With r²SCAN+U, we obtain for CeOF (P4/nmm) a calculated band-gap energy of 1.67 eV.